Formula	Case	Theory	Remark	Result
O_i in amorphous InGaZnO4 with a low mass density of 5.53 g/cm³	average over sites	HISS	a learned potential made the glass; not checked against measurements; it may sooner change its charge at some sites; a lower hop is often missed	lowest single-hop barrier (charge -2, the spare oxide ion moves on) 1.06 eV
O_i in a-In-Ga-O (In:Ga = 2:1)	average over sites	HSE06 (relaxed in HSE06)	a learned potential made the glass; not checked against measurements; it may sooner change its charge at most sites; a lower hop is often missed	lowest single-hop barrier (charge 0, the O-O bond passes to another pair of O) 1.39 eV
V_O filled by one H in amorphous In-Ta-O, In:Ta = 5:1	average over sites	DFT-r2SCAN	a learned potential made the glass; not checked against measurements; in r2SCAN it would probably ionise first at some sites	ΔE‡ of the lowest-barrier H hop among metals, defect charge +1 1.17 eV; ΔE‡ of the lowest-barrier hop from H on metal to hydroxyl, defect charge +1 1.21 eV
H_i in a-In-Sn-O (In:Sn = 1:1)	average over sites	DD-PBE0	a learned potential made the glass; not checked against measurements	minimum single-hop proton migration barrier to another O, q = +1 0.80 eV
Cl at an interstitial site in amorphous In-Ga-Zn oxide (In:Ga:Zn = 5:1:3 at. ratio)	average over sites	DFT-HSE06	a learned potential made the glass; not checked against measurements; a lower hop is often missed; one hop doesn't show how mobile it is	minimum single-hop activation energy for Cl migration, q = -1 1.62 eV
O at an interstitial site in amorphous In-Ga-Zn oxide (In:Ga:Zn = 5:1:6 at. ratio)	average over sites	HISS	a learned potential made the glass; not checked against measurements; it may sooner change its charge at most sites; a lower hop is often missed	lowest single-hop barrier (charge 0, the O-O bond passes to another pair of O) 1.81 eV
H_i in a-In-Sn-O (In:Sn = 5:1)	average over sites	DFT-HSE06	a learned potential made the glass; not checked against measurements; in r2SCAN it would probably ionise first at most sites; a larger cell would probably lower r2SCAN's barrier at some sites	ΔE‡ of the lowest-barrier H hop among metals, defect charge -1 0.83 eV
O at an interstitial site in amorphous In-Ga-Zn oxide (In:Ga:Zn = 1:3:2 at. ratio)	average over sites	DD-PBE0	a learned potential made the glass; not checked against measurements; it may sooner change its charge at some sites; a lower hop is often missed	lowest single-hop barrier (charge -2, the spare oxide ion moves on) 0.96 eV
H_i in a-Ga-Sn-O (Ga:Sn = 1:1)	average over sites	HSE06 (relaxed in HSE06)	a learned potential made the glass; not checked against measurements	minimum single-hop proton migration barrier to another O, q = +1 0.67 eV
vacant O site in amorphous In–Ga–Sn oxide (In:Ga:Sn = 4:1:1)	average over sites	DFT-HSE06	a learned potential made the glass; not checked against measurements	minimum single-hop barrier for vacancy migration, q = +2 0.72 eV
F_i in a-In-Ga-O (In:Ga = 1:2)	average over sites	HSE06 (relaxed in HSE06)	a learned potential made the glass; not checked against measurements; a lower hop is often missed; one hop doesn't show how mobile it is	minimum single-hop activation energy for F migration, q = -1 1.08 eV
O at an interstitial site in amorphous In-Ga-Zn oxide (In:Ga:Zn = 3:2:1 at. ratio)	average over sites	DD-PBE0	a learned potential made the glass; not checked against measurements; it may sooner change its charge at most sites; a lower hop is often missed	lowest single-hop barrier (charge 0, the O-O bond passes to another pair of O) 1.50 eV
an O vacancy in amorphous In-Sn-Zn oxide (In:Sn:Zn = 4:1:1)	mean over sites	DFT-r2SCAN	a learned potential made the glass; not checked against measurements	minimum single-hop barrier for vacancy migration, q = +2 0.62 eV
H_i in a-In-Si-O (In:Si = 5:1)	average over sites	HISS	a learned potential made the glass; not checked against measurements	minimum single-hop proton migration barrier to another O, q = +1 0.77 eV
vacant O site in amorphous In–Hf–Zn oxide (In:Hf:Zn = 3:1:2)	average over sites	HSE06 (relaxed in HSE06)	a learned potential made the glass; not checked against measurements	minimum single-hop barrier for vacancy migration, q = +2 0.54 eV
vacant O site in amorphous In–Ga–Sn oxide (In:Ga:Sn = 1:1:1)	average over sites	HISS	a learned potential made the glass; not checked against measurements	minimum single-hop barrier for vacancy migration, q = +2 0.84 eV
Cl at an interstitial site in a-Ga2O3	average over sites	HSE06 (relaxed in HSE06)	a learned potential made the glass; not checked against measurements; a lower hop is often missed; one hop doesn't show how mobile it is	minimum single-hop activation energy for Cl migration, q = -1 1.80 eV
single Cl-for-O substitution in an amorphous oxide with cation composition In:Ga:Zn = 2:1:2	average over sites	DD-PBE0	a learned potential made the glass; not checked against measurements; a lower hop is often missed; one hop doesn't show how mobile it is; the sites that gave a value needn't be typical	minimum single-hop activation energy for Cl migration, q = +1 1.36 eV
an O vacancy holding one H in amorphous In-Ga-Mg oxide (In:Ga:Mg = 1:1:1)	mean over sites	DFT-r2SCAN	a learned potential made the glass; not checked against measurements	ΔE‡ of the lowest-barrier hop from H on metal to hydroxyl, defect charge +1 1.07 eV; ΔE‡ of the lowest-barrier H hop among metals, defect charge +1 1.70 eV
O at an interstitial site in amorphous In-Ga-Zn oxide (In:Ga:Zn = 3:1:1 at. ratio)	mean over 4 sites with 3 In around the defect's anion	DFT-HSE06	a learned potential made the glass; not checked against measurements; it may sooner change its charge at most sites; a lower hop is often missed	lowest single-hop barrier (charge -2, the spare oxide ion moves on) 0.90 eV
F_i in a-Ga-Zn-O (Ga:Zn = 1:2)	average over sites	HISS	a learned potential made the glass; not checked against measurements; a lower hop is often missed; one hop doesn't show how mobile it is	minimum single-hop activation energy for F migration, q = -1 0.95 eV
O at an interstitial site in amorphous In-Ga-Zn oxide (In:Ga:Zn = 3:1:2 at. ratio)	average over sites	HSE06 (relaxed in HSE06)	a learned potential made the glass; not checked against measurements; it may sooner change its charge at most sites; a lower hop is often missed	lowest single-hop barrier (charge 0, the O-O bond passes to another pair of O) 1.39 eV
vacant O site in amorphous In–Ga–Zn oxide (In:Ga:Zn = 10:1:1)	site-averaged (4 sites), O site coordinated by 2 In + 1 Zn	DFT-HSE06	a learned potential made the glass; not checked against measurements	minimum single-hop barrier for vacancy migration, q = +2 0.47 eV
interstitial H in amorphous In2O3 (in cells of 150 atoms)	average over sites	HSE06 (relaxed in HSE06)	a learned potential made the glass; not checked against measurements	minimum single-hop proton migration barrier to another O, q = +1 0.78 eV